At the r²SCAN+rVV10 on rescaled r²SCAN geometries level, Cl trapped at a vacancy of Os in OsAl (space group Pm-3m) (remark: not checked against measurements) shows a log10 of the vacancy concentration per host atom required to trap 50% of the Cl at 100 °C of -63.5, a log10 of the vacancy concentration per host atom required to trap 50% of the Cl at 400 °C of -36.0 and a log10 of the vacancy concentration per host atom required to trap 50% of the Cl at 800 °C of -23.2.
At the RPBE on rescaled r²SCAN geometries level, Cl trapped at a vacancy of Co in CoAl (space group Pm-3m) (remark: not checked against measurements; run without spin, though r2SCAN would give the crystal moments; the small cell strains the interstitial, raising its energy) shows a log10 of the vacancy concentration per host atom required to trap 50% of the Cl at 100 °C of -48.4, a log10 of the vacancy concentration per host atom required to trap 50% of the Cl at 400 °C of -27.3 and a log10 of the vacancy concentration per host atom required to trap 50% of the Cl at 800 °C of -17.5.
At the RPBE on rescaled r²SCAN geometries level, Cl trapped at a vacancy of Ta in trigonal ditantalum nitride (Ta$_{2}$N) (space group P$\bar{3}$1m) (remark: not checked against measurements; the lowest interstitial has a host atom off its site, which may take a high barrier to reach) shows a log10 of the vacancy concentration per host atom required to trap 50% of the Cl at 100 °C of -62.1, a log10 of the vacancy concentration per host atom required to trap 50% of the Cl at 400 °C of -34.8 and a log10 of the vacancy concentration per host atom required to trap 50% of the Cl at 800 °C of -22.1.
According to PBEsol on rescaled r²SCAN geometries, Cl trapped at a vacancy of Pt in PtAl2 (space group Fm-3m) (remark: not checked against measurements; a lower, broken-up form of the interstitial isn't counted) has a log10 of the vacancy concentration per host atom required to trap 50% of the Cl at 100 °C of -49.5, a log10 of the vacancy concentration per host atom required to trap 50% of the Cl at 400 °C of -27.2 and a log10 of the vacancy concentration per host atom required to trap 50% of the Cl at 800 °C of -16.8.
According to PBEsol on rescaled r²SCAN geometries, Cl trapped at a vacancy of Ti in orthorhombic titanium disilicide (TiSi$_{2}$) (space group Fddd) (remark: not checked against measurements) has a log10 of the vacancy concentration per host atom required to trap 50% of the Cl at 100 °C of -41.8, a log10 of the vacancy concentration per host atom required to trap 50% of the Cl at 400 °C of -23.5 and a log10 of the vacancy concentration per host atom required to trap 50% of the Cl at 800 °C of -15.0.
At the r2SCAN meta-GGA level, Cl trapped at a vacancy of Sc in cubic ScAl (space group Pm$\bar{3}$m) (remark: not checked against measurements) shows a log10 of the vacancy concentration per host atom required to trap 50% of the Cl at 100 °C of -16.3, a log10 of the vacancy concentration per host atom required to trap 50% of the Cl at 400 °C of -9.7 and a log10 of the vacancy concentration per host atom required to trap 50% of the Cl at 800 °C of -6.6.
At the r2SCAN meta-GGA level, Cl trapped at a vacancy in cubic iridium (Ir) (space group Fm$\bar{3}$m) (remark: not checked against measurements; the small cell strains the interstitial, raising its energy) shows a log10 of the vacancy concentration per host atom required to trap 50% of the Cl at 100 °C of -76.3, a log10 of the vacancy concentration per host atom required to trap 50% of the Cl at 400 °C of -43.0 and a log10 of the vacancy concentration per host atom required to trap 50% of the Cl at 800 °C of -27.6.
At the PBEsol on rescaled r²SCAN geometries level, Cl trapped at a vacancy in cubic platinum (Pt) (space group Fm$\bar{3}$m) (remark: not checked against measurements; run without spin, though r2SCAN would give the crystal moments; the small cell strains the interstitial, raising its energy) shows a log10 of the vacancy concentration per host atom required to trap 50% of the Cl at 100 °C of -51.3, a log10 of the vacancy concentration per host atom required to trap 50% of the Cl at 400 °C of -29.1 and a log10 of the vacancy concentration per host atom required to trap 50% of the Cl at 800 °C of -18.8.
According to RPBE on rescaled r²SCAN geometries, Cl trapped at a vacancy of Ru in cubic ruthenium monosilicide (RuSi) (space group Pm$\bar{3}$m) (remark: not checked against measurements; the small cell strains the interstitial, raising its energy) has a log10 of the vacancy concentration per host atom required to trap 50% of the Cl at 100 °C of -60.6, a log10 of the vacancy concentration per host atom required to trap 50% of the Cl at 400 °C of -34.3 and a log10 of the vacancy concentration per host atom required to trap 50% of the Cl at 800 °C of -22.1.
At the r2SCAN meta-GGA level, Cl trapped at a vacancy of Al in cubic rhodium aluminide (RhAl) (space group Pm$\bar{3}$m) (remark: not checked against measurements; the small cell strains the interstitial, raising its energy) shows a log10 of the vacancy concentration per host atom required to trap 50% of the Cl at 100 °C of -59.1, a log10 of the vacancy concentration per host atom required to trap 50% of the Cl at 400 °C of -32.8 and a log10 of the vacancy concentration per host atom required to trap 50% of the Cl at 800 °C of -20.7.
According to r2SCAN meta-GGA, Cl trapped at a vacancy of Ta in cubic tantalum carbide (TaC) (space group Fm$\bar{3}$m) (remark: not checked against measurements; the small cell strains the interstitial, raising its energy) has a log10 of the vacancy concentration per host atom required to trap 50% of the Cl at 100 °C of -60.0, a log10 of the vacancy concentration per host atom required to trap 50% of the Cl at 400 °C of -33.6 and a log10 of the vacancy concentration per host atom required to trap 50% of the Cl at 800 °C of -21.3.
At the RPBE on rescaled r²SCAN geometries level, Cl trapped at a vacancy of Ni in cubic trinickel aluminide (Ni$_{3}$Al) (space group Pm$\bar{3}$m) (remark: not checked against measurements; run without spin, though r2SCAN would give the crystal moments; the small cell strains the interstitial, raising its energy) shows a log10 of the vacancy concentration per host atom required to trap 50% of the Cl at 100 °C of -44.8, a log10 of the vacancy concentration per host atom required to trap 50% of the Cl at 400 °C of -25.0 and a log10 of the vacancy concentration per host atom required to trap 50% of the Cl at 800 °C of -15.8.